Computed values

Task: estimate the GGA-PBEsol result for LiHf₂N₃ (lithium hafnium nitride) [#164].
Answer: Debye temperature from elastic constants 447.2 K

Task: estimate the PBEsol+U+D3(BJ)-ATM result for LuScCu₂O₂Te₂ [#99].
Answer: Debye temperature from elastic constants 305.4 K